| crystal | symmetry | case | method | remark | work function Φ [eV] |
|---|---|---|---|---|---|
| MgV4GaC2 | P-6m2 | (11-20) surface, 5.8 Å film | PBEsol | - | 3.7 |
| CaCu2In | Pmma | (001) surface, 14.3 Å film | PBEsol | - | 3.6 |
| Ni₅GeAs₂ | - | (001)-oriented film, thickness t ≈ 11 Å (ordered-cell indices), Sb substitution at the outermost As sites | r2SCAN | - | 4.7 |
| Hf3ZrPd2 | P4mm | (110) surface, 4.6 Å film | HSE06 | - | 4.0 |
| Hf2RhZn | - | (110) film, about 9 Å thick, with Ir for the outermost Rh | r2SCAN | - | 4.3 |
| MgSc₄PdCu₂ | R-3m | (11-20) facet, 11.7 Å slab | r2SCAN+D3(BJ) | - | 3.7 |
| MgSc2Se | R-3m | (11-20) surface, 3.6 Å film | vdW-DF2 | - | 3.7 |
| HfNbTi₂C₄ | Cm | (010) facet, 6.3 Å slab | rev-vdW-DF2 | - | 3.8 |
| PtPd4Bi | - | (010) film, about 8 Å thick (on the ordered crystal's own axes) | PBEsol | - | 4.9 |
| Ti₆CuGa₂ | P-62m | (10-10) facet, 6.3 Å slab | PBEsol | - | 4.2 |
| ZrAgAl | - | (100)-oriented film, around 11 angstroms thick, outermost silver swapped out for palladium | HSE06 | - | 3.8 |
| La₂AlSi | Amm2 | (010) facet, 9.0 Å slab | PBEsol+SOC | - | 3.1 |
| ScTi4Rh5 | P4/mmm | (110) surface, 8.4 Å film | PBEsol | - | 4.2 |
| Pd₂Ga₂Al | P-3m1 | (10-10) facet, 11.0 Å slab | HSE06 | - | 4.6 |
| Hf₂PtSe₃Te₃ | - | neutral Va_Hf (next to 3 Se and 3 Te) in a sheet, 27-atom supercell | PBEsol | doubtful | 5.3 |
| Hf₂ZrCN₂ | Immm | (010) facet, 11.4 Å slab | optPBE-vdW | - | 2.8 |
| MgAu₂AgAl₂ | P-3m1 | (11-20) facet, 9.0 Å slab | N12 | - | 4.3 |
| Sc₅CoNi₄ | P4/mmm | (110) facet, 4.4 Å slab | PBEsol | - | 3.3 |
| CaPt₂GeSi | P4/nmm | (100) facet, 6.4 Å slab | PBEsol | - | 4.1 |
| Ti₅Co₆Cu | Immm | (001) facet, 18.1 Å slab | HSE06 | - | 4.6 |
| Mg4Cu2Zn | R-3m | (0001) surface, 14.1 Å film | r2SCAN+D3(BJ)-ATM | - | 3.3 |
| HfTiNi₂ | P2₁/m | (100) facet, 4.7 Å slab | r2SCAN+rVV10 | - | 4.0 |
| SrPtAuAl5 | Imm2 | (100) surface, 4.1 Å film | HSE06 | - | 3.6 |
| LaCrAs₂ | - | (11-20)-oriented film, thickness t ≈ 8 Å (ordered-cell indices), Sm substitution at the outermost La sites | PBEsol | - | 3.8 |
| Pt5In | - | (010) film, about 12 Å thick | mTASK | - | 5.2 |
| Zr₂PtGe₂ | P4/mbm | (100) facet, 9.8 Å slab | HISS | - | 3.5 |
| Rh₅Ni₄ | I4/mmm | (101) facet, 13.2 Å slab | PBEsol | - | 5.0 |
| LaAgPb | P6₃mc | (11-20) facet, 9.7 Å slab | PBEsol | - | 3.5 |
| Au₇Zn₂Ga₂ | Imm2 | (010) facet, 12.4 Å slab | PBEsol | - | 4.8 |
| orthorhombic perovskite ScVO₃ | - | (001) facet, 5.0 Å slab | PBEsol | - | 3.6 |
| Nb₂Ir₂In | P4/mbm | (100) facet, 11.5 Å slab | r2SCAN | - | 4.2 |
| Rb2HgGeSe4 | I-42m | (001) surface, 17.3 Å film | LDA | - | 5.4 |